Computed values

With r²SCAN+rVV10, we obtain for Sn5Se4S (R3m) a density of 5.85 g cm⁻³, an energy above the convex hull of competing phases of 52 meV/atom and an atomization energy per atom of 3.53 eV per atom.
Calculations on the (10-14) MnFeTi2O6 surface (R3) with DFT (r2SCAN) yield a surface energy per unit area of 1.21 J/m^2.
With DFT (r2SCAN), we obtain for the (100) SrLaNb2O3N3 surface (Pmc21) an ionization potential of 3.43 eV.
With Meep, on r²SCAN, we obtain for ThB12 (Fm-3m) a wire-grid polarizer extinction ratio at 365 nm of 21.7 dB and a pass-axis transmittance of the wire grid at 365 nm of 66 %.